Calculated properties

Within PBEsol ΔSCF on r²SCAN+rVV10 geometries, a surface Zn atom (bonded to 2 O and 2 F, and to F of the adsorbate; 2.7 Å below the adsorbate-free surface's top heavy atom) beside reacted ClF3 (split into ClF2 (on O and Zn) and F (on Zn)) on fluorinated wurtzite ZnO(10-10) (F coverage 11.9 nm⁻²) (coverage 0.75 per nm²) (remark: its lab check passed, but had no case like this; the surface is metastable, as it has a lower form; its calibration, in a metal, may not carry over; other products may be lower) is found to have an E_B(Zn 2p3/2) (adsorbate-free surface E_vac = 0, calibrated to one experimental line) of 1028.54 eV.